First-principles data

Pt3Zn2Al (Cmmm) by vdW-DF-C09 -> formation energy -0.8 eV/atom